Task: estimate the r²SCAN-D4//rev-vdW-DF2 result for solid C16H48SeSi8 (SMILES C[Si](C)(C)[Si]1([Si](C)(C)C)[Se][Si]([Si](C)(C)C)([Si](C)(C)C)[Si](C)(C)[Si]1(C)C) (molecular solid crystallizing in P2/c, primitive cell containing 2 formula units) (remark: the same calculation in rev-vdW-DF2 missed its lab check on differences between like compounds).
Answer: static energy of sublimation ΔE$_{sub}$, phonons and molecular vibrations excluded 122.0 kJ mol⁻¹, ΔH$_{subl}$ at 298 K (est., static energy less 2RT) 117.1 kJ mol⁻¹ and D4 dispersion contribution to the static sublimation energy 93.1 kJ mol⁻¹

Task: estimate the r²SCAN+rVV10//rev-vdW-DF2 result for solid Ca(C11H14F6NO3)2 (C11H14F6NO3 has SMILES CCOCCOCCN=C(C=C([O-])C(F)(F)F)C(F)(F)F) (molecular crystal, sp. gr. P21, primitive cell with 4 formula units, hypothetical packing borrowed from the Ba analogue) (remark: the same calculation in rev-vdW-DF2 missed its lab check on differences between like compounds).
Answer: static energy of sublimation ΔE$_{sub}$, phonons and molecular vibrations excluded 159.9 kJ mol⁻¹ and ΔH$_{subl}$ at 298 K (est., static energy less 2RT) 154.9 kJ mol⁻¹

Q: What does r²SCAN+rVV10//rev-vdW-DF2 give for the sublimation Yb2(dme)2(C3HF6O)6(s) → Yb2(dme)2(C3HF6O)6(g) (C3HF6O has SMILES [O-]C(C(F)(F)F)C(F)(F)F) (molecular crystal, space group P21/c, 2 formula units per primitive cell, an ordered model of a disordered crystal) (remark: the same calculation in rev-vdW-DF2 missed its lab check on differences between like compounds)?
A: The static energy of sublimation ΔE$_{sub}$, phonons and molecular vibrations excluded is 217.4 kJ mol⁻¹ and the ΔH$_{subl}$ at 298 K (est., static energy less 2RT) is 212.5 kJ mol⁻¹.

Q: What does r²SCAN-D4//rev-vdW-DF2 give for solid Lu(hmds)(C5Me5)2 (molecular crystal, SG P$\bar{3}$, 6 f.u./primitive cell, hypothetical packing modeled on the La analog) (remark: the same calculation in rev-vdW-DF2 missed its lab check on differences between like compounds)?
A: The static energy of sublimation ΔE$_{sub}$, phonons and molecular vibrations excluded is 126.3 kJ mol⁻¹, the ΔH$_{subl}$ at 298 K (est., static energy less 2RT) is 121.3 kJ mol⁻¹ and the D4 dispersion contribution to the static sublimation energy is 94.3 kJ mol⁻¹.

Q: What does r²SCAN+rVV10//rev-vdW-DF2 give for the sublimation Er2(C2H12B2N)6(s) → Er2(C2H12B2N)6(g) (C2H12B2N has SMILES [BH3-][N+]([BH3-])(C)C) (molecular crystal, space group Pna21, 4 formula units per primitive cell, an ordered model of a disordered crystal) (remark: the same calculation in rev-vdW-DF2 missed its lab check on differences between like compounds)?
A: The static energy of sublimation ΔE$_{sub}$, phonons and molecular vibrations excluded is 197.9 kJ mol⁻¹ and the ΔH$_{subl}$ at 298 K (est., static energy less 2RT) is 192.9 kJ mol⁻¹.

Q: What does r²SCAN-D4//rev-vdW-DF2 give for the sublimation Na4(C8H6F6NO)4(s) → Na4(C8H6F6NO)4(g) (C8H6F6NO has SMILES C=CCN=C(C=C([O-])C(F)(F)F)C(F)(F)F) (molecular crystal, space group P21/c, 4 formula units per primitive cell, an ordered model of a disordered crystal) (remark: the same calculation in rev-vdW-DF2 missed its lab check on differences between like compounds)?
A: The static energy of sublimation ΔE$_{sub}$, phonons and molecular vibrations excluded is 164.8 kJ mol⁻¹, the ΔH$_{subl}$ at 298 K (est., static energy less 2RT) is 159.9 kJ mol⁻¹ and the D4 dispersion contribution to the static sublimation energy is 114.2 kJ mol⁻¹.

Q: What does rev-vdW-DF2 give for the sublimation 1/2 Mg2(C10H18N2P)4(s) → MgC20H36N4P2(g) (C10H18N2P has SMILES CC(C)(C)c1n[n-]c(C(C)(C)C)p1) (molecular crystal, sp. gr. P21/c, Z$_{prim}$ = 2, one ordered configuration of the disordered crystal) (remark: this method missed its lab check on differences between like compounds; this functional's sublimation energies depend on the pseudopotentials)?
A: The static energy of sublimation ΔE$_{sub}$, phonons and molecular vibrations excluded is 221.6 kJ mol⁻¹ and the ΔH$_{subl}$ at 298 K (est., static energy less 2RT) is 216.6 kJ mol⁻¹.

Task: estimate the r²SCAN-D4//rev-vdW-DF2 result for the sublimation La2(OtBu)2(C5H5)4(s) → La2(OtBu)2(C5H5)4(g) (molecular crystal, space group P21/c, 2 formula units per primitive cell, hypothetical packing copied from the Er analogue) (remark: the same calculation in rev-vdW-DF2 missed its lab check on differences between like compounds).
Answer: static energy of sublimation ΔE$_{sub}$, phonons and molecular vibrations excluded 151.6 kJ mol⁻¹, heat of sublimation at 298 K 146.8 kJ mol⁻¹ and D4 dispersion contribution to the static sublimation energy 98.8 kJ mol⁻¹